Calculated properties

compound, method, remark, result
cubic CdS (110)/2H delafossite AgAlO2 (10-10) junction, r²SCAN+rVV10, -, work of separation 0.633 J/m²; shortest distance across 2.27 Å; interface dipole 0.299 eV
P63/mmc CuScO2(11-20) on Fm-3m CaS(100), r²SCAN+rVV10, -, work of separation 1.12 J/m²; shortest distance across 2.50 Å; interface dipole -0.454 eV
Cc Cu2SiS3(010) on P42/nmc ZrO2(100), r²SCAN+rVV10, -, work of separation 1.58 J/m²; shortest distance across 1.66 Å; interface dipole 2.51 eV
cubic BAs (111)B/4H-CdBr2 (0001) [4H polytype] junction, r²SCAN+rVV10, -, work of separation 0.205 J/m²; shortest distance across 3.77 Å
"bct In (001)/tetragonal MoSi2 (110) junction, coincidence cell 4", r²SCAN+rVV10, -, work of separation 1.68 J/m²; shortest distance across 2.74 Å; contact potential -0.0806 eV
cubic TaIr3 (110)/rhombohedral B6P (01-12) junction, r²SCAN+rVV10, this method failed a lab check: work of separation, work of separation 4.17 J/m²
monoclinic Rb2PaF7 (001)/monoclinic ScTaO4 (11-1) junction, r²SCAN+rVV10, -, work of separation 1.19 J/m²; shortest distance across 2.05 Å; interface dipole -1.15 eV
"hexagonal YSi2 (10-11)/tetragonal BaZrN2 (001) junction, coincidence cell 2", r²SCAN+rVV10, this method failed a lab check: work of separation, work of separation 0.538 J/m²